Simulation summary

Crystal & Symmetry & Functional & Remark & Result \\
\hline
Ba$_{4}$Ge$_{3}$O$_{10}$ & I4/mmm, tetragonal & PBEsol & without LO-TO splitting & maximum zone-center phonon frequency (no LO-TO splitting) 591 cm^-1 \\
Al$_{4}$PAs$_{2}$Sb & R3m, rhombohedral & LDA & - & volume 23.3 Å³/atom \\
MnZn$_{5}$ & Cmmm, orthorhombic & HSE06 & - & lowest zone-center optical phonon frequency (negative if imaginary) 108.2 cm^-1 \\
Sn$_{8}$CSi & I$\bar{4}$, tetragonal & PBEsol & - & Hill shear modulus 29.62 GPa; Hill-averaged Young's modulus 75.17 GPa; second-order elastic constant C$_{11}$ 86.92 GPa; second-order elastic constant C$_{12}$ 32.69 GPa; second-order elastic constant C$_{13}$ 41.13 GPa; second-order elastic constant C$_{33}$ 84.23 GPa \\